Computed values

With r²SCAN+rVV10, we obtain for SnCuAg2Se3S in Cm, no. 8 an average Ag Bader charge of 0.36 e, an average Cu Bader charge of 0.51 e, an average Sn Bader charge of 1.31 e, an average Se Bader charge of -0.59 e and an average S Bader charge of -0.78 e. Calculations on SnZr4C2Te in P-6m2, no. 187 with DFT (r2SCAN) yield a ΔE_f of -0.94 eV atom⁻¹. Calculations on vacancy-ordered double perovskite rubidium hexabromotitanate(IV) with r²SCAN+rVV10 yield a K/μ of 1.93, a longitudinal sound velocity of 2.69 km s⁻¹, a S-wave velocity V_S of 1.49 km s⁻¹, a Debye sound velocity v_D of 1.66 km s⁻¹, a Debye characteristic temperature of 157 K and a minimum lattice contribution to the thermal conductivity of 0.32 W/m-K. Calculations on Sn2Rh2Ti in Pmmn, no. 59 with DFT (r2SCAN) yield a d ln M/d ln V of 1.32 and a bulk modulus B of 145 GPa. With DFT (r2SCAN), we obtain for Au3GeSb in C2/m, no. 12 an average Au Bader charge of -0.36 e, an average Ge Bader charge of 0.59 e and an average Sb Bader charge of 0.48 e. With r²SCAN+rVV10, we obtain for GaIn2BiSe6 in C2/c, no. 15 an average Bi Bader charge of 1.18 e, an average In Bader charge of 1.17 e, an average Ga Bader charge of 1.05 e and an average Se Bader charge of -0.76 e. With DFT (r2SCAN), we obtain for K2Na3Pb in R-3m a DOS at the Fermi level (SOC included) of 0.48 per eV per atom. Calculations on SnRb2AsH in P21/m, no. 11 with r²SCAN+rVV10 yield an energy above the convex hull of 0.0 meV/atom, a crystal binding energy relative to isolated atoms of 2.53 eV atom⁻¹, a volumetric mass density of 3.92 g/cm^3 and a SOC-corrected formation energy of -0.427 eV atom⁻¹. Calculations on In2Pd8La in C2/m, no. 12 with DFT (r2SCAN) yield a mean atoms-in-molecules (AIM) basin volume for La of 18.1 Å³, a mean atoms-in-molecules (AIM) basin volume for Pd of 17.6 Å³ and a mean atoms-in-molecules (AIM) basin volume for In of 15.4 Å³. Calculations on CoCu6F12 in P-1, no. 2 with r²SCAN+U yield a Cu 3d orbital occupancy per atom of 9.4, a band center ε_3d − E_F of occupied Cu states of -3.74 eV, a Co 3d orbital occupancy per atom of 7.1, a band center ε_3d − E_F of occupied Co states of -3.74 eV, a F 2p orbital occupancy per atom of 5.7 and a band center ε_2p − E_F of occupied F states of -5.89 eV. With DFT (r2SCAN), we obtain for In2Pt4Ba3 in C2/m, no. 12 an average imaginary part of the interband relative permittivity (800–2500 nm) of 28. Calculations on Bi2Sr2Ba2O in I4/mmm, no. 139 with hybrid DFT (HSE06) yield a computed min. direct gap of 0.97 eV, a computed band gap in the presence of spin-orbit coupling of 0.37 eV and a computed E_g^dir (with SOC) of 0.37 eV. With DFT (r2SCAN), we obtain for Ga7Ba2Ge in P-4m2, no. 115 (remark: metallic, and in good metals electrons carry most of the heat) a K/μ of 1.54, a longitudinal sound velocity of 4.06 km s⁻¹, a S-wave velocity V_S of 2.39 km s⁻¹, a Debye sound velocity v_D of 2.65 km s⁻¹, a Debye characteristic temperature of 280 K and a minimum lattice contribution to the thermal conductivity of 0.62 W/m-K. With r²SCAN+rVV10, we obtain for Ag2ZnGeTe4 in I-42m a K/μ of 3.17, a longitudinal sound velocity of 3.40 km s⁻¹, a S-wave velocity V_S of 1.60 km s⁻¹, a Debye sound velocity v_D of 1.80 km s⁻¹, a Debye characteristic temperature of 173 K and a minimum lattice contribution to the thermal conductivity of 0.38 W/m-K. Calculations on Co3Ca5Si4O16 in P-1, no. 2 with r²SCAN+U yield a conduction-band effective mass of 21.00 m_0. Calculations on IrZr3Sc3Te2 in P-62m, no. 189 with DFT (r2SCAN) yield a ΔE_f of -0.80 eV atom⁻¹.